Calculated properties

- Sc2In3AlN6 (P31m), oxygen at the nitrogen position (next to 3 In and 1 Sc), 5.56% O-doped: r2SCAN meta-GGA lattice constant a 6.024 Å, lattice constant c 5.484 Å, mean distance from the doped site to its 4 nearest neighbours 2.179 Å, change in volume per atom 0.697 %
- MgPd5Ag4 (P4/mmm), (101) surface, 12.3 Å film: r2SCAN+rVV10 calculated band gap 0.00 eV
- V3Mo3Si2 (10-10) (R32), d_slab = 5.8 Å: HSE06 hybrid DFT work function 4.16 eV
- Y2SiMoO8 (C2), neutral yttrium vacancy (site 2 of 2), calculated in a cell of 24 atoms: DFT (PBEsol) (remark: doubtful: it relaxed to a cell whose proportions differ from the given one's by over 8%) net spin moment of the cell 3 μB, largest spin moment on one atom 0.456 μB
- zinc-blende ZnSe (F-43m), tellurium at the selenium position, substitution level 1/16: r2SCAN meta-GGA calculated widest gap near the Fermi level 1.803 eV, calculated gap between filled and empty levels 1.803 eV; vs lab value: undoped ZnSe (zincblende, F-43m): band gap = 2.82 eV (0 K)
- Ru3Pt2Ni (P3m1), (11-20) surface, 4.1 Å film: r2SCAN meta-GGA (remark: doubtful) surface energy 2.56 J/m²
- Li4Ca3Si2N6 (C2/m), neutral Li vacancy, 30-atom cell, from the pure elements: MACE-MPA-0 (machine-learned potential) formation energy 1.31 eV
- Mg2Ge2PAs3 (C2), tin at the germanium position, substitution level 1/8: PET-MAD-S 1.6+D3(BJ) (machine-learned potential) substitution energy -0.10 eV
- copper diselenide (10-10) (P63/mmc), d_slab = 9.8 Å: HSE06 hybrid DFT density of states within about 0.2 eV of the Fermi level 0.433 states/eV per atom
- Au4Ag7Sb (C2/m), (100) surface, 13.0 Å film: DFT (PBEsol) work function 4.52 eV
- La2BiO5 (C2), neutral oxygen vacancy (site 4 of 5), calculated in a cell of 32 atoms: r2SCAN meta-GGA largest shift of a host atom 1.122 Å
- CoNiSi (0 0 1) (Pnma), d_slab = 10.5 Å: DFT (PBEsol) surface energy 2.52 J/m²
- Hf4S3Se5 (Pm), bismuth at the selenium position (site 2 of 5), substitution level 1/10: rev-vdW-DF2 (remark: doubtful) net spin moment of the cell 0.109 μB, largest spin moment on one atom 0.028 μB
- Rh2PtIn (I4/mmm), neutral indium vacancy, calculated in a cell of 32 atoms: HSE12s density of states within about 0.4 eV of the Fermi level 0.799 states/eV per atom
- Al4GaN3As2 (P1): AK13 (remark: doubtful) hole mass (harmonic mean over directions) 2.412 m_e
- Zr3PdAu2Zn3 (P-62m), neutral H interstitial, 27-atom cell: DFT (PBEsol) density of states within about 0.4 eV of the Fermi level 0.638 states/eV per atom